Calculated properties

RhBa4SbO8 (Cmmm, #65), calculated at 600 K; r²SCAN; intragranular κ_lat along the a axis (grain size 100 nm) 2.0 W/mK; intragrain lattice thermal conductivity along b for a grain size of 100 nm 1.3 W/mK; κL along c in a single 100 nm grain 1.9 W/mK
AuAsS (Pca2_1, #29); r2SCAN+rVV10 and r2SCAN; longitudinal e_max 0.32 C/m2; largest longitudinal piezoelectric charge coefficient 3.5 pC/N; maximum shear piezoelectric coefficient d 8.4 pC/N; hydrostatic d coefficient magnitude 2.5 pC/N; effective g33 along the optimum direction 25.5 mV m/N; largest electromechanical coupling k_t² 0.4 %